Task: estimate the HSE result for interstitial tantalum in arsenic selenide in C2/m.
Answer: d_NN(Ta–Se) at q = -1 2.36 Å

Q: What does DD-RSH-CAM give for interstitial tantalum in 2H-tungsten diselenide?
A: The d_NN(Ta–Se) at q = +2 is 2.60 Å, the d_NN(Ta–Se) at q = +1 is 2.60 Å, the d_NN(Ta–Se) at q = 0 is 2.30 Å and the d_NN(Ta–Se) at q = -2 is 2.32 Å.

Task: estimate the DD-RSH-CAM result for Ta on Ge's site in α-GeSe in Pnma.
Answer: d_NN(Ta–Se) at q = 0 2.60 Å, Δr(Ta) from the lattice site, q = 0 0.84 Å, d_NN(Ta–Se) at q = -1 2.56 Å, Δr(Ta) from the lattice site, q = -1 0.85 Å, d_NN(Ta–Se) at q = -2 2.56 Å and Δr(Ta) from the lattice site, q = -2 0.91 Å

Task: estimate the HSE result for interstitial tantalum in rhombohedral indium monoselenide.
Answer: d_NN(Ta–Se) at q = +3 2.67 Å, d_NN(Ta–Se) at q = +2 2.69 Å and d_NN(Ta–Se) at q = -1 2.54 Å